| Crystal | Case | Theory | Remark | Average cant angle of the tails, measured from the surface normal [°] |
|---|---|---|---|---|
| hydroxylated α-Al2O3(0001) (15.3 bridging OH/nm²) | ordered monolayer of the aminosilane C10H17NSi (O-H* + R-SiMe2(NMe2) → O-SiMe2R* + HNMe2, R = phenyl), 2.56 molecules/nm², 2 per cell | rev-vdW-DF2 | this kind of calculation missed its lab check; such tilts were far too large | 39 |
| bare monoclinic HfO2(001) | ordered monolayer of the thiol C12H26S (R-SH → RS* + H*, R = dodecyl, H* on a surface anion), 2.53 molecules per nm², 2 per cell | rev-vdW-DF2 | this kind of calculation missed its lab check; such tilts were far too large; includes a rearrangement of the surface | 64 |
| bare Cu2O(111) | ordered monolayer of the thiol C11H25NS (R-SH → RS* + H*, R = 11-aminoundecyl, H* on a surface anion), 4.84 molecules per nm², 3 per cell | rev-vdW-DF2 | this kind of calculation missed its lab check; such tilts were far too large; a non-stoichiometric surface may be more stable; the molecules pull a cation off the surface, and may etch it | 33.7 |
| clean Mo(110) | ordered monolayer of the sulfonic acid C18H38O3S (R-SO3H → RSO3* + ½ H2, R = octadecyl), 4.09 molecules/nm², 2 per cell | rev-vdW-DF2 | this kind of calculation missed its lab check; such tilts were far too large | 45 |
| clean Au(111) | ordered monolayer of the carboxylic acid C19H38O2 (R-COOH → RCOO* + ½ H2, R = octadecyl), 5.49 molecules/nm², 2 per cell | rev-vdW-DF2 | this kind of calculation missed its lab check; such tilts were far too large; without the herringbone reconstruction | 28 |
| bare Cu(111) | ordered monolayer of the sulfonic acid C6H6O3S (R-SO3H → RSO3* + ½ H2, R = phenyl), 5.21 molecules per nm², 2 per cell | rev-vdW-DF2 | this kind of calculation missed its lab check; such tilts were far too large | 13 |
| clean Ta(110) | ordered monolayer of the phosphonic acid C12H27O3P (R-PO(OH)2 → RPO3H* + ½ H2, R = dodecyl), 3.72 molecules/nm², 2 per cell | rev-vdW-DF2 | this kind of calculation missed its lab check; such tilts were far too large | 49 |
| bare monoclinic WO3(001) substrate | ordered monolayer of the phosphonic acid C11H25O3P (R-PO(OH)2 → RPO3H* + H*, R = undecyl, H* on a surface anion), 3.69 molecules/nm², 2 per cell | rev-vdW-DF2 | this kind of calculation missed its lab check; such tilts were far too large; protons moved, so the layer isn't quite the equation's product | 50 |
| bare TiN(100) | ordered monolayer of the carboxylic acid C11H5F17O2 (R-COOH → RCOO* + ½ H2, R = 1H,1H,2H,2H-perfluorodecyl), 3.2 molecules per nm², 2 per cell | rev-vdW-DF2 | this kind of calculation missed its lab check; such tilts were far too large | 34 |
| clean Co(0001) | ordered monolayer of the phosphonic acid C6H7O3P (R-PO(OH)2 → RPO3* + H2, R = phenyl), 4.76 molecules/nm², 2 per cell | rev-vdW-DF2 | this kind of calculation missed its lab check; such tilts were far too large | 0.5 |
| clean Pt(111) | ordered monolayer of the thiol C12H26S (R-SH → RS* + ½ H2, R = dodecyl), 4.28 molecules/nm², 2 per cell | rev-vdW-DF2 | this kind of calculation missed its lab check; such tilts were far too large | 40 |
| Ge(100)-(2×1), with one H on each dimer atom | ordered monolayer of the alkene C8H8 (Ge-H* + R-CH=CH2 → Ge-CH2CH2R*, R = phenyl), 3.13 molecules per nm², 2 per cell | rev-vdW-DF2 | this kind of calculation missed its lab check; such tilts were far too large | 26 |
| silanol-terminated alpha-quartz SiO2(0001) (9.7 OH nm⁻², all geminal) | ordered monolayer of the silanetriol C12H12O3Si (O-H* + R-Si(OH)3 → O-Si(OH)2R* + H2O, R = biphenyl-4-yl), 4.87 molecules/nm², 2 per cell | rev-vdW-DF2 | this kind of calculation missed its lab check; such tilts were far too large; the silanes aren't cross-linked; includes a rearrangement of the surface | 18.5 |
| clean Ru(0001) | ordered monolayer of the phosphonic acid C6H7O3P (R-PO(OH)2 → RPO3H* + ½ H2, R = phenyl), 4.54 molecules/nm², 2 per cell | rev-vdW-DF2 | this kind of calculation missed its lab check; such tilts were far too large | 4.5 |
| clean W(110) | ordered monolayer of the phosphonic acid C4H11O3P (R-PO(OH)2 → RPO3* + H2, R = butyl), 4.04 molecules/nm², 2 per cell | rev-vdW-DF2 | this kind of calculation missed its lab check; such tilts were far too large | 39.5 |
| hydrogen-terminated silicon (111) surface with a single hydrogen atom on every outermost silicon atom | ordered monolayer of the alkyne C6H10 (Si-H* + R-C≡CH → Si-CH=CHR*, R = butyl), 3.13 molecules/nm², 2 per cell | rev-vdW-DF2 | this kind of calculation missed its lab check; such tilts were far too large | 77.5 |
| TiO2(101) (anatase, clean surface) | ordered monolayer of the sulfonic acid C6H6O3S (R-SO3H → RSO3* + H*, R = phenyl, H* on a surface anion), 3.45 molecules/nm², 2 per cell | rev-vdW-DF2 | this kind of calculation missed its lab check; such tilts were far too large | 40 |
| bare Ag(111) | ordered monolayer of the thiol C8H18S (R-SH → RS* + ½ H2, R = octyl), 3.97 molecules per nm², 2 per cell | rev-vdW-DF2 | this kind of calculation missed its lab check; without the metal adatoms that real thiolates bind; such tilts were far too large | 49 |